Relaxed structures from a DFT study of atomic H adsorbed on Al-terminated Al3Ti(110) precovered with 17.9 Ti per nm²

They can include metastable forms and reference structures, such as a clean host or a free molecule. Learned potentials proposed many of the starting structures, and made any amorphous part.

A slab (Al66HTi43), relaxed in rev-vdW-DF2 with the first 48 atoms held:
110
Lattice="10.842 0 0 -2.7105 12.9145 0 0 0 25" pbc="T T F"
Al 1.355 2.152 6
Al 4.066 2.152 6
Al 6.776 2.152 6
Al 9.487 2.152 6
Al -1.355 6.457 6
Al 1.355 6.457 6
Al 4.066 6.457 6
Al 6.776 6.457 6
Al -1.355 10.762 6
Al 1.355 10.762 6
Al 4.066 10.762 6
Al 6.776 10.762 6
Al 0 0 7.355
Ti 2.711 0 7.355
Al 5.421 0 7.355
Ti 8.132 0 7.355
Ti 0 4.305 7.355
Al 2.71 4.305 7.355
Ti 5.421 4.305 7.355
Al 8.132 4.305 7.355
Al 0 8.61 7.355
Ti 2.711 8.61 7.355
Al 5.421 8.61 7.355
Ti 8.131 8.61 7.355
Al 1.355 2.152 8.71
Al 4.066 2.152 8.71
Al 6.776 2.152 8.71
Al 9.487 2.152 8.71
Al -1.355 6.457 8.71
Al 1.355 6.457 8.71
Al 4.066 6.457 8.71
Al 6.776 6.457 8.71
Al -1.355 10.762 8.71
Al 1.355 10.762 8.71
Al 4.066 10.762 8.71
Al 6.776 10.762 8.71
Ti 0 0 10.066
Al 2.711 0 10.066
Ti 5.421 0 10.066
Al 8.132 0 10.066
Al 0 4.305 10.066
Ti 2.71 4.305 10.066
Al 5.421 4.305 10.066
Ti 8.132 4.305 10.066
Ti 0 8.61 10.066
Al 2.711 8.61 10.066
Ti 5.421 8.61 10.066
Al 8.131 8.61 10.066
Al 1.356 2.148 11.45
Al 4.065 2.145 11.418
Al 6.783 2.152 11.391
Al 9.495 2.154 11.409
Al -1.355 6.463 11.437
Al 1.35 6.459 11.407
Al 4.055 6.453 11.395
Al 6.776 6.463 11.427
Al -1.353 10.765 11.429
Al 6.766 10.764 11.436
Al 1.368 10.764 11.45
Al 4.066 10.761 11.492
Ti 8.143 0.02 12.74
Ti -0.003 4.305 12.739
Al 2.7 4.285 12.742
Ti 5.425 4.306 12.713
Ti 2.716 0.014 12.789
Al 8.138 4.328 12.752
Al -0.001 8.627 12.776
Ti 2.705 8.594 12.77
Al 5.406 8.593 12.754
Ti 8.125 8.601 12.762
Al -2.708 12.907 12.781
Al 2.73 12.906 12.791
Al 6.754 2.212 14.087
Al 9.532 2.183 14.132
Al 1.301 6.433 14.124
Al 4.09 6.382 14.096
Al 4.008 2.2 14.153
Al 6.82 6.412 14.209
Al 9.47 6.479 14.245
Al 6.684 10.749 14.161
Al -1.353 10.763 14.175
Al 1.408 10.787 14.191
Al 1.359 2.146 14.306
Al 4.03 10.762 15.169
Ti 5.345 0.244 15.53
Ti 8.122 0.294 15.492
Ti 5.421 4.231 15.504
Ti 8.132 4.191 15.487
Ti 2.673 4.419 15.488
Ti 5.429 8.409 15.459
Ti 0.013 8.657 15.526
Ti 8.134 12.821 15.533
Ti -0.052 4.34 15.575
Ti 2.708 8.253 15.585
Ti 8.129 8.725 15.587
Ti -0.011 12.794 15.676
Ti 9.592 2.037 16.932
Ti 3.892 2.295 16.92
Ti 6.767 2.305 16.924
Ti 4.163 6.259 16.924
Ti 1.206 6.476 16.939
Ti -1.325 10.714 16.934
Ti 1.714 10.73 16.911
Ti 6.389 10.749 16.873
Ti 9.322 6.137 17.009
Ti 6.819 6.75 17.009
Ti 1.381 2.603 17.061
Ti 4.09 9.362 17.583
Ti 4.059 12.144 17.562
H 2.954 10.752 18.417

A slab (Al66HTi43), relaxed in rev-vdW-DF2 with the first 48 atoms held:
110
Lattice="10.842 0 0 -2.7105 12.9145 0 0 0 25" pbc="T T F"
Al 1.355 2.152 6
Al 4.066 2.152 6
Al 6.776 2.152 6
Al 9.487 2.152 6
Al -1.355 6.457 6
Al 1.355 6.457 6
Al 4.066 6.457 6
Al 6.776 6.457 6
Al -1.355 10.762 6
Al 1.355 10.762 6
Al 4.066 10.762 6
Al 6.776 10.762 6
Al 0 0 7.355
Ti 2.711 0 7.355
Al 5.421 0 7.355
Ti 8.132 0 7.355
Ti 0 4.305 7.355
Al 2.71 4.305 7.355
Ti 5.421 4.305 7.355
Al 8.132 4.305 7.355
Al 0 8.61 7.355
Ti 2.711 8.61 7.355
Al 5.421 8.61 7.355
Ti 8.131 8.61 7.355
Al 1.355 2.152 8.71
Al 4.066 2.152 8.71
Al 6.776 2.152 8.71
Al 9.487 2.152 8.71
Al -1.355 6.457 8.71
Al 1.355 6.457 8.71
Al 4.066 6.457 8.71
Al 6.776 6.457 8.71
Al -1.355 10.762 8.71
Al 1.355 10.762 8.71
Al 4.066 10.762 8.71
Al 6.776 10.762 8.71
Ti 0 0 10.066
Al 2.711 0 10.066
Ti 5.421 0 10.066
Al 8.132 0 10.066
Al 0 4.305 10.066
Ti 2.71 4.305 10.066
Al 5.421 4.305 10.066
Ti 8.132 4.305 10.066
Ti 0 8.61 10.066
Al 2.711 8.61 10.066
Ti 5.421 8.61 10.066
Al 8.131 8.61 10.066
Al 1.355 2.148 11.414
Al 4.068 2.142 11.439
Al 6.783 2.152 11.4
Al 9.492 2.154 11.405
Al -1.356 6.462 11.448
Al 1.348 6.456 11.415
Al 4.058 6.459 11.386
Al 6.778 6.467 11.412
Al -1.357 10.764 11.424
Al 1.365 10.764 11.435
Al 4.065 10.77 11.496
Al 6.767 10.765 11.454
Al 2.706 4.275 12.741
Ti 5.418 4.31 12.695
Al 8.137 4.325 12.735
Ti 2.703 8.595 12.735
Al 0.005 0.001 12.761
Ti 2.725 0 12.765
Al 5.439 0.007 12.816
Ti 8.141 0.015 12.768
Ti -0.001 4.307 12.757
Al -0.001 8.611 12.771
Al 5.402 8.627 12.789
Ti 8.128 8.601 12.786
Al 6.724 2.233 14.108
Al 9.523 2.177 14.126
Al 4.062 6.4 14.072
Al 6.839 6.419 14.139
Al 1.368 2.135 14.153
Al 1.292 6.421 14.151
Al -1.376 10.757 14.161
Al 1.442 10.762 14.153
Al 6.736 10.753 14.213
Al 4.002 2.198 14.255
Al -1.348 6.454 14.297
Al 4.092 10.762 15.088
Ti 0.038 0.065 15.504
Ti 8.192 4.204 15.468
Ti 2.644 4.367 15.471
Ti 5.41 4.41 15.466
Ti 2.694 8.324 15.495
Ti 5.481 8.33 15.524
Ti -0.042 8.727 15.514
Ti 5.346 0.206 15.598
Ti 8.086 0.347 15.553
Ti 0.045 4.162 15.638
Ti 0.009 12.679 15.615
Ti 8.105 8.654 15.677
Ti 1.558 2.093 16.895
Ti 6.681 2.4 16.895
Ti 3.984 6.288 16.887
Ti 6.921 6.255 16.924
Ti 1.719 10.64 16.885
Ti -1.49 10.801 16.918
Ti 6.408 10.813 16.924
H 1.331 0.014 16.954
Ti 9.514 2.165 16.963
Ti 4.083 2.63 17.032
Ti 1.175 6.723 16.962
Ti 9.47 6.098 17.054
Ti 4.11 9.396 17.497
Ti 4.056 12.057 17.525

A slab (Al66HTi43), relaxed in rev-vdW-DF2 with the first 48 atoms held:
110
Lattice="10.842 0 0 -2.7105 12.9145 0 0 0 25" pbc="T T F"
Al 1.355 2.152 6
Al 4.066 2.152 6
Al 6.776 2.152 6
Al 9.487 2.152 6
Al -1.355 6.457 6
Al 1.355 6.457 6
Al 4.066 6.457 6
Al 6.776 6.457 6
Al -1.355 10.762 6
Al 1.355 10.762 6
Al 4.066 10.762 6
Al 6.776 10.762 6
Al 0 0 7.355
Ti 2.711 0 7.355
Al 5.421 0 7.355
Ti 8.132 0 7.355
Ti 0 4.305 7.355
Al 2.71 4.305 7.355
Ti 5.421 4.305 7.355
Al 8.132 4.305 7.355
Al 0 8.61 7.355
Ti 2.711 8.61 7.355
Al 5.421 8.61 7.355
Ti 8.131 8.61 7.355
Al 1.355 2.152 8.71
Al 4.066 2.152 8.71
Al 6.776 2.152 8.71
Al 9.487 2.152 8.71
Al -1.355 6.457 8.71
Al 1.355 6.457 8.71
Al 4.066 6.457 8.71
Al 6.776 6.457 8.71
Al -1.355 10.762 8.71
Al 1.355 10.762 8.71
Al 4.066 10.762 8.71
Al 6.776 10.762 8.71
Ti 0 0 10.066
Al 2.711 0 10.066
Ti 5.421 0 10.066
Al 8.132 0 10.066
Al 0 4.305 10.066
Ti 2.71 4.305 10.066
Al 5.421 4.305 10.066
Ti 8.132 4.305 10.066
Ti 0 8.61 10.066
Al 2.711 8.61 10.066
Ti 5.421 8.61 10.066
Al 8.131 8.61 10.066
Al 4.066 2.148 11.414
Al 6.789 2.159 11.389
Al 9.499 2.165 11.427
Al 1.344 6.449 11.42
Al -1.354 6.461 11.446
Al 4.053 6.452 11.392
Al 6.778 6.462 11.421
Al -1.355 10.762 11.415
Al 1.366 10.761 11.433
Al 6.767 10.762 11.437
Al 1.357 2.151 11.455
Al 4.067 10.76 11.498
Ti 8.149 0.02 12.725
Ti 5.422 4.307 12.688
Al -0.009 8.599 12.746
Ti 2.696 8.592 12.736
Al 0.01 0.015 12.755
Ti 2.73 0 12.757
Al 5.453 0.007 12.795
Ti 0.002 4.297 12.832
Al 2.698 4.286 12.752
Al 8.146 4.333 12.753
Al 5.391 8.594 12.799
Ti 8.113 8.607 12.763
Al 4.017 2.211 14.14
Al 6.768 2.255 14.082
Al 4.075 6.359 14.09
Al -1.372 10.75 14.143
Al 9.557 2.187 14.208
Al 1.28 6.426 14.172
Al 6.822 6.397 14.168
Al 6.676 10.734 14.161
Al 1.441 10.773 14.151
Al 1.379 2.123 14.338
Al 9.475 6.479 14.278
Al 4.049 10.749 15.099
Ti 8.055 0.279 15.441
Ti 5.357 0.284 15.531
Ti 8.25 4.245 15.481
Ti 5.41 4.289 15.479
Ti 2.58 4.402 15.478
Ti 2.76 8.297 15.487
Ti 5.465 8.33 15.547
Ti -0.002 8.714 15.472
Ti 8.105 12.814 15.482
Ti 8.073 8.715 15.632
Ti 0.034 12.757 15.581
Ti -0.009 4.282 15.919
Ti 3.879 2.32 16.881
Ti 6.79 2.343 16.883
Ti 4.065 6.236 16.896
Ti 6.888 6.211 16.921
Ti 1.704 10.575 16.902
Ti -1.375 10.767 16.916
Ti 6.4 10.953 16.903
Ti 1.252 6.844 16.99
Ti -1.297 6.883 17.017
Ti 1.281 1.621 17.08
Ti 9.505 1.679 17.056
H 0.006 3.034 17.407
Ti 4.113 9.423 17.508
Ti 4.01 12.119 17.492

A slab (Al66HTi43), relaxed in rev-vdW-DF2 with the first 48 atoms held:
110
Lattice="10.842 0 0 -2.7105 12.9145 0 0 0 25" pbc="T T F"
Al 1.355 2.152 6
Al 4.066 2.152 6
Al 6.776 2.152 6
Al 9.487 2.152 6
Al -1.355 6.457 6
Al 1.355 6.457 6
Al 4.066 6.457 6
Al 6.776 6.457 6
Al -1.355 10.762 6
Al 1.355 10.762 6
Al 4.066 10.762 6
Al 6.776 10.762 6
Al 0 0 7.355
Ti 2.711 0 7.355
Al 5.421 0 7.355
Ti 8.132 0 7.355
Ti 0 4.305 7.355
Al 2.71 4.305 7.355
Ti 5.421 4.305 7.355
Al 8.132 4.305 7.355
Al 0 8.61 7.355
Ti 2.711 8.61 7.355
Al 5.421 8.61 7.355
Ti 8.131 8.61 7.355
Al 1.355 2.152 8.71
Al 4.066 2.152 8.71
Al 6.776 2.152 8.71
Al 9.487 2.152 8.71
Al -1.355 6.457 8.71
Al 1.355 6.457 8.71
Al 4.066 6.457 8.71
Al 6.776 6.457 8.71
Al -1.355 10.762 8.71
Al 1.355 10.762 8.71
Al 4.066 10.762 8.71
Al 6.776 10.762 8.71
Ti 0 0 10.066
Al 2.711 0 10.066
Ti 5.421 0 10.066
Al 8.132 0 10.066
Al 0 4.305 10.066
Ti 2.71 4.305 10.066
Al 5.421 4.305 10.066
Ti 8.132 4.305 10.066
Ti 0 8.61 10.066
Al 2.711 8.61 10.066
Ti 5.421 8.61 10.066
Al 8.131 8.61 10.066
Al 1.356 2.149 11.432
Al 4.065 2.148 11.425
Al 9.492 2.15 11.399
Al 6.786 2.155 11.392
Al 1.345 6.462 11.412
Al 4.058 6.461 11.392
Al 6.776 6.466 11.413
Al -1.355 10.754 11.432
Al 1.364 10.758 11.442
Al 6.765 10.757 11.438
Al -1.356 6.469 11.464
Al 4.065 10.763 11.491
Ti -0.003 4.304 12.735
Al 2.702 4.289 12.747
Ti 5.415 4.302 12.705
Al 8.14 4.325 12.736
Ti 2.715 0.011 12.761
Al 5.437 0.015 12.773
Ti 8.138 0.013 12.757
Al -0.004 8.623 12.804
Ti 2.701 8.594 12.759
Al 5.403 8.62 12.779
Ti 8.125 8.601 12.805
Al 8.133 12.892 12.759
Al 6.742 2.227 14.087
Al 9.539 2.164 14.106
Al 1.306 6.426 14.135
Al 4.095 6.402 14.088
Al 6.83 6.407 14.132
Al 1.374 2.13 14.231
Al 4.024 2.204 14.2
Al 6.714 10.74 14.162
Al -1.352 10.773 14.188
Al 1.428 10.782 14.166
Al 9.468 6.474 14.364
Al 4.078 10.763 15.104
Ti 5.395 0.226 15.508
Ti 8.12 0.357 15.55
Ti 8.175 4.171 15.47
Ti 0.04 4.252 15.546
Ti 2.723 4.427 15.485
Ti 5.439 4.371 15.486
Ti 2.735 8.277 15.543
Ti 5.528 8.386 15.502
Ti 8.113 12.854 15.483
Ti 0.007 8.717 15.624
Ti 0.005 12.845 15.586
Ti 8.14 8.824 15.715
Ti 9.627 2.067 16.934
Ti 6.708 2.383 16.926
Ti 4.13 6.296 16.922
Ti 6.99 6.282 16.889
Ti 1.255 6.381 16.928
Ti 1.743 10.704 16.861
Ti 6.427 10.9 16.89
Ti 3.984 1.963 17.017
Ti 1.509 2.509 17
Ti -1.309 10.88 16.966
Ti 9.46 5.892 17.099
H 0.14 9.644 17.309
Ti 4.14 9.444 17.502
Ti 4.058 12.153 17.55

A slab (Al66HTi43), relaxed in rev-vdW-DF2 with the first 48 atoms held:
110
Lattice="10.842 0 0 -2.7105 12.9145 0 0 0 25" pbc="T T F"
Al 1.355 2.152 6
Al 4.066 2.152 6
Al 6.776 2.152 6
Al 9.487 2.152 6
Al -1.355 6.457 6
Al 1.355 6.457 6
Al 4.066 6.457 6
Al 6.776 6.457 6
Al -1.355 10.762 6
Al 1.355 10.762 6
Al 4.066 10.762 6
Al 6.776 10.762 6
Al 0 0 7.355
Ti 2.711 0 7.355
Al 5.421 0 7.355
Ti 8.132 0 7.355
Ti 0 4.305 7.355
Al 2.71 4.305 7.355
Ti 5.421 4.305 7.355
Al 8.132 4.305 7.355
Al 0 8.61 7.355
Ti 2.711 8.61 7.355
Al 5.421 8.61 7.355
Ti 8.131 8.61 7.355
Al 1.355 2.152 8.71
Al 4.066 2.152 8.71
Al 6.776 2.152 8.71
Al 9.487 2.152 8.71
Al -1.355 6.457 8.71
Al 1.355 6.457 8.71
Al 4.066 6.457 8.71
Al 6.776 6.457 8.71
Al -1.355 10.762 8.71
Al 1.355 10.762 8.71
Al 4.066 10.762 8.71
Al 6.776 10.762 8.71
Ti 0 0 10.066
Al 2.711 0 10.066
Ti 5.421 0 10.066
Al 8.132 0 10.066
Al 0 4.305 10.066
Ti 2.71 4.305 10.066
Al 5.421 4.305 10.066
Ti 8.132 4.305 10.066
Ti 0 8.61 10.066
Al 2.711 8.61 10.066
Ti 5.421 8.61 10.066
Al 8.131 8.61 10.066
Al 1.355 2.145 11.441
Al 4.067 2.144 11.415
Al 6.784 2.148 11.393
Al 9.493 2.147 11.404
Al -1.357 6.464 11.435
Al 1.35 6.46 11.401
Al 4.058 6.461 11.394
Al 6.775 6.467 11.42
Al -1.356 10.76 11.434
Al 6.769 10.76 11.448
Al 1.361 10.763 11.457
Al 4.067 10.761 11.489
Ti 0.001 4.304 12.727
Al 2.703 4.288 12.734
Ti 5.421 4.302 12.694
Al 8.14 4.327 12.734
Ti 2.716 0.019 12.78
Ti 8.14 0.009 12.756
Al -0.004 8.62 12.766
Ti 2.699 8.602 12.77
Al 5.405 8.619 12.787
Ti 8.126 8.596 12.796
Al -2.707 12.896 12.784
Al 2.728 12.899 12.797
Al 6.762 2.212 14.088
Al 9.543 2.172 14.117
Al 1.32 6.44 14.113
Al 4.112 6.395 14.092
Al 4.022 2.213 14.152
Al 6.827 6.409 14.171
Al 9.463 6.478 14.248
Al 6.731 10.738 14.186
Al -1.35 10.758 14.183
Al 1.388 10.79 14.23
Al 1.36 2.159 14.272
Al 4.056 10.768 15.071
Ti 5.362 0.272 15.529
Ti 8.187 4.194 15.463
Ti 5.443 4.285 15.473
Ti 0.012 4.356 15.53
Ti 2.699 4.416 15.471
Ti 5.524 8.399 15.515
Ti 0.011 8.582 15.495
Ti -2.676 12.834 15.549
Ti 2.736 0.018 15.637
Ti 8.142 0.321 15.55
Ti 2.752 8.265 15.552
Ti 8.145 8.74 15.729
Ti 9.66 2.131 16.915
Ti 3.971 2.349 16.943
Ti 6.781 2.364 16.917
Ti 6.918 6.221 16.947
Ti 4.137 6.255 16.902
Ti 1.291 6.461 16.944
Ti -1.079 10.725 16.932
Ti 6.415 10.911 16.898
Ti 1.416 2.621 17.043
Ti 9.416 6.059 17.03
Ti 1.619 10.674 16.977
Ti 4.124 9.428 17.5
Ti 4.005 12.089 17.494
H 0.255 10.699 18.278

A slab (Al66Ti43), relaxed in rev-vdW-DF2 with the first 48 atoms held:
109
Lattice="10.842 0 0 -2.7105 12.9145 0 0 0 25" pbc="T T F"
Al 1.355 2.152 6
Al 4.066 2.152 6
Al 6.776 2.152 6
Al 9.487 2.152 6
Al -1.355 6.457 6
Al 1.355 6.457 6
Al 4.066 6.457 6
Al 6.776 6.457 6
Al -1.355 10.762 6
Al 1.355 10.762 6
Al 4.066 10.762 6
Al 6.776 10.762 6
Al 0 0 7.355
Ti 2.711 0 7.355
Al 5.421 0 7.355
Ti 8.132 0 7.355
Ti 0 4.305 7.355
Al 2.71 4.305 7.355
Ti 5.421 4.305 7.355
Al 8.132 4.305 7.355
Al 0 8.61 7.355
Ti 2.711 8.61 7.355
Al 5.421 8.61 7.355
Ti 8.131 8.61 7.355
Al 1.355 2.152 8.71
Al 4.066 2.152 8.71
Al 6.776 2.152 8.71
Al 9.487 2.152 8.71
Al -1.355 6.457 8.71
Al 1.355 6.457 8.71
Al 4.066 6.457 8.71
Al 6.776 6.457 8.71
Al -1.355 10.762 8.71
Al 1.355 10.762 8.71
Al 4.066 10.762 8.71
Al 6.776 10.762 8.71
Ti 0 0 10.066
Al 2.711 0 10.066
Ti 5.421 0 10.066
Al 8.132 0 10.066
Al 0 4.305 10.066
Ti 2.71 4.305 10.066
Al 5.421 4.305 10.066
Ti 8.132 4.305 10.066
Ti 0 8.61 10.066
Al 2.711 8.61 10.066
Ti 5.421 8.61 10.066
Al 8.131 8.61 10.066
Al 1.356 2.146 11.45
Al 4.066 2.146 11.416
Al 9.495 2.149 11.409
Al 6.784 2.15 11.393
Al -1.356 6.462 11.44
Al 1.349 6.461 11.404
Al 4.056 6.456 11.394
Al 6.776 6.463 11.424
Al -1.355 10.765 11.428
Al 1.365 10.765 11.444
Al 6.767 10.762 11.44
Al 4.065 10.761 11.491
Ti 0 4.305 12.733
Al 2.702 4.285 12.739
Ti 5.426 4.304 12.705
Al 8.14 4.321 12.749
Ti 2.716 0.014 12.792
Ti 8.14 0.012 12.757
Al -0.004 8.631 12.772
Ti 2.702 8.598 12.765
Al 5.405 8.602 12.771
Ti 8.126 8.598 12.77
Al -2.708 12.904 12.781
Al 2.728 12.907 12.783
Al 4.012 2.201 14.149
Al 6.751 2.204 14.092
Al 9.531 2.174 14.129
Al 1.302 6.439 14.116
Al 4.097 6.386 14.091
Al 6.823 6.407 14.193
Al 6.709 10.743 14.169
Al -1.353 10.765 14.173
Al 1.408 10.79 14.176
Al 1.365 2.139 14.306
Al 9.471 6.479 14.259
Al 4.049 10.761 15.076
Ti 5.33 0.232 15.511
Ti 8.121 0.313 15.542
Ti 5.419 4.249 15.485
Ti 8.133 4.182 15.488
Ti -0.034 4.327 15.548
Ti 2.672 4.43 15.48
Ti 5.463 8.388 15.495
Ti 0.014 8.679 15.517
Ti 8.133 12.833 15.535
Ti 2.716 8.255 15.566
Ti 8.131 8.722 15.615
Ti -0.002 12.774 15.696
Ti 9.613 2.126 16.927
Ti 3.903 2.344 16.916
Ti 6.739 2.318 16.925
Ti 4.153 6.242 16.917
Ti 1.198 6.49 16.928
Ti -1.361 10.726 16.933
Ti 1.702 10.673 16.904
Ti 6.415 10.792 16.889
Ti 9.349 6.064 17.023
Ti 6.871 6.605 17.001
Ti 1.399 2.618 17.063
Ti 4.095 9.414 17.516
Ti 4.02 12.081 17.499
